Task: estimate the r2SCAN+rVV10 result for Mg3(PO4)2·8H2O (C2/m).
Answer: volume 7.8 A^3/atom

Task: estimate the r²SCAN result for the Sc-Zr-Cu compound ScZrCu10 (Pmmm).
Answer: intensity reflection coefficient at 450 nm 52 %, intensity reflection coefficient at 550 nm 58 %, intensity reflection coefficient at 633 nm 61 % and intensity reflection coefficient at 650 nm 62 %

Task: estimate the r2SCAN+rVV10 result for BaP3 (P21/c).
Answer: splitting of the top two valence bands 0.00 eV

Task: estimate the r²SCAN result for the La-Rh-Zn compound La3Rh2Zn4 (C2/m).
Answer: volume 22.1 A^3/atom

Task: estimate the r²SCAN result for Y3Co7Cu2 (R-3m).
Answer: ρλ product along the least favorable axis 20.5 ×10⁻¹⁶ Ω m² and charge-current spin polarization Pj 49 %

Q: What does HSE06 give for the rubidium vanadium molybdenum oxide RbV2MoO8 (P-1)?
A: The calculated minimum direct band gap is 1.43 eV.

Q: What does r2SCAN+rVV10 give for C16H22N2 (P-1)?
A: The Bader partial charge averaged over C sites is 0.07 e, the Bader partial charge averaged over H sites is 0.07 e and the Bader partial charge averaged over N sites is -1.25 e.

Q: What does r²SCAN give for Mg6GaO8 (Fm-3m)?
A: The Curie transition temperature is 128 K, the mean-field ordering temperature is 178 K, the Curie–Weiss temperature is 178 K and the spin-wave bandwidth is 754 meV.

Task: estimate the r²SCAN result for ScPtGa (Pnma).
Answer: interband ε2 averaged over 800–2500 nm 30

Task: estimate the HSE06 result for RbCO2N5 (Cc).
Answer: calculated minimum direct band gap 4.27 eV and calculated SOC-corrected band gap 4.27 eV

Q: What does r²SCAN give for Ti2GeSi3 (Pmmn)?
A: The intensity reflection coefficient at 450 nm is 50 %, the intensity reflection coefficient at 550 nm is 51 %, the intensity reflection coefficient at 633 nm is 53 % and the intensity reflection coefficient at 650 nm is 53 %.

Q: What does r²SCAN give for the magnesium scandium niobium nitride Mg4ScNb3N8 (R-3m)?
A: The EFG Vzz (Sc) is -0.19 ×10²¹ V/m², the η of the EFG at Sc is 0.00, the unsigned quadrupole coupling constant (QCC) of Sc is 1.02 MHz, the highest-frequency Sc NQR line is 0.218 MHz, the EFG Vzz (Nb) is 2.95 ×10²¹ V/m² and the η of the EFG at Nb is 0.54.

Q: What does r2SCAN with spin–orbit coupling give for Fr3BrF2 (Immm)?
A: The band gap Eg including spin-orbit coupling (r2SCAN) is 4.39 eV.

Task: estimate the r²SCAN result for the Fe-Co compound Fe5Co (P-1).
Answer: magnetic moment 2.50 μB per atom

Task: estimate the r²SCAN result for Zr3Pt3ZnIn2 (Amm2).
Answer: Zr 4d PDOS per atom integrated over occupied states 3.0, DOS-weighted average of E − EF over occupied Zr 4d states -2.54 eV, Pt 5d PDOS per atom integrated over occupied states 8.9, DOS-weighted average of E − EF over occupied Pt 5d states -3.88 eV, Zn 3d PDOS per atom integrated over occupied states 9.9 and DOS-weighted average of E − EF over occupied Zn 3d states -7.26 eV

Q: What does r2SCAN with spin–orbit coupling give for Ti2ON2 (P1)?
A: The VB spin splitting is 4 meV and the conduction-band spin splitting is 0.00 meV.

Task: estimate the r²SCAN result for the titanium gold nitride Ti2AuN (Cmcm).
Answer: volume 13.3 A^3/atom

Task: estimate the r2SCAN+U result for KMnNpCl6 (P-31c).
Answer: size of the spin moment per manganese atom with spin-orbit interaction included 4.51 μB and size of the spin moment per neptunium atom with spin-orbit interaction included 3.57 μB

Q: What does r²SCAN give for the Ni-Ag-Zn compound NiAg2Zn5 (I4/mmm)?
A: The Ni 3d partial density of states at the Fermi level per eV per Ni atom is 0.56, the Ag 4d partial density of states at the Fermi level per eV per Ag atom is 0.035 and the Zn 3d partial density of states at the Fermi level per eV per Zn atom is 0.006.

Q: What does r2SCAN+rVV10 give for C16H20Cl2CuN4O10 (P-1)?
A: The magnetic moment at the Cu site is 0.65 μB.

Q: What does r²SCAN give for the rubidium sodium silver hydride RbNaAgH3 (P21/m)?
A: The electron mass parallel to the b-axis is 0.27 m₀, the me* (8° from [001]) is 1.2 m₀ and the electron eff. mass (8° off the (100) normal) is 6.1 m₀.

Q: What does r²SCAN give for cubic erbium trihydride?
A: The rigidity modulus is 34.1 GPa, the E is 92.5 GPa, the Poisson's ratio ν is 0.36, the density is 8.69 g/cm³, the bulk modulus of elasticity is 107 GPa and the AU is 143.
Experiment gives ErH3 (Fm-3m) a bulk modulus of 81 GPa (fcc metal sublattice, high-pressure phase, extrapolated to zero pressure, pressure derivative fixed at 4, equation of state fit). Experiment gives ErH3 (hexagonal, P-3c1) a density of 7.6 g/cm³ (approximate).

Q: What does r²SCAN give for LiAuGa2Se4 (I-4)?
A: The basal-plane hole effective mass is 1.2 m₀ and the effective hole mass along the crystallographic c axis is 1.3 m₀.

Q: What does r²SCAN give for Ti2Te (I4/mmm)?
A: The ρλ product along the least favorable axis is 13.2 ×10⁻¹⁶ Ω m².